Simulation summary

Formula; Space group; System; Method; Remark; Result
tetragonal MgAg2GeSe4; I-4, #82; (100) surface, film thickness 8.9 Å; HISS; -; theoretical smallest direct gap 2.382 eV
orthorhombic magnesium silicon nitride; Pna2_1, #33; Ir substitutional on Mg (Ir_Mg), sublattice concentration 1/8; LDA; -; "net spin moment of the cell 1 μB; largest spin moment on one atom 0.566 μB"
Ti3CrN4; R-3m; -; PET-OMat-S (machine-learned potential); -; formation energy -1.45 eV/atom
tetragonal ordered In0.4Ga0.6As0.8Sb0.2; I-4m2, #119; -; r²SCAN; -; "lattice constant a 4.190 Å; lattice constant c 29.80 Å"
monoclinic Bi3SbAs4Se4; Cm, #8; -; LDA; doubtful: it includes the strain energy of another functional's geometry; formation energy -0.11 eV/atom
LaCu2InO4; P-3m1; neutral Cu-on-La antisite, 32-atom cell; PBEsol; -; "net spin moment of the cell 2 μB; largest spin moment on one atom 0.707 μB"
monoclinic ordered Ba0.5Sr2.5Pd2Cd2; C2, #5; -; r²SCAN; -; volume 29.7 Å³/atom
tetragonal BaFe2Se4; I4/m, #87; -; SevenNet-l3i5 (machine-learned potential); not the ground state; formation energy -0.74 eV/atom